Crystal & Symmetry & System & Functional & Remark & Result \\
\hline
HfW3Se7Te & P3m1 & - & rVV10 & - & wavenumber of the lowest-lying optical phonon at the Brillouin zone centre (negative if imaginary) 12.67 cm⁻¹ \\
Ag₂Cl₆Zr & R-3 & - & DFT (PBEsol) & - & wavenumber of the lowest-lying optical phonon at the Brillouin zone centre (negative if imaginary) 36.64 cm⁻¹; average high-frequency dielectric constant 4.425; mean long-wavelength refractive index 2.104; Δn (ne − no) 0.084 \\
Cd3HgSTe3 & P3m1 & - & SOGGA11 & - & wavenumber of the lowest-lying optical phonon at the Brillouin zone centre (negative if imaginary) 22.83 cm⁻¹ \\
Ti3Rh & Fm-3m & - & r2SCAN meta-GGA & not the ground state & wavenumber of the lowest-lying optical phonon at the Brillouin zone centre (negative if imaginary) 179.4 cm⁻¹ \\
K2YbCl4 & I4/mmm & - & r2SCAN meta-GGA & - & wavenumber of the lowest-lying optical phonon at the Brillouin zone centre (negative if imaginary) -38.90 cm⁻¹ \\
Zr3GeO8 & P-43m & - & PET-OMat-S+D3(BJ) (machine-learned potential) & - & wavenumber of the lowest-lying optical phonon at the Brillouin zone centre (negative if imaginary) 146.5 cm⁻¹; orientation-averaged phonon thermal conductivity at 300 K 6.753 W/m·K; average lattice thermal conductivity of the isotopically pure crystal at 300 K 6.842 W/m·K \\
CoFeTa₄ & I422 & - & SevenNet-0 (machine-learned potential) & - & wavenumber of the lowest-lying optical phonon at the Brillouin zone centre (negative if imaginary) 81.18 cm⁻¹ \\
Ba₂H₂S & P-3m1 & pressurized to 3 GPa & DFT (PBEsol) & - & wavenumber of the lowest-lying optical phonon at the Brillouin zone centre (negative if imaginary) 78.83 cm⁻¹; average high-frequency dielectric constant 4.597; mean long-wavelength refractive index 2.144; Δn (ne − no) 0.015 \\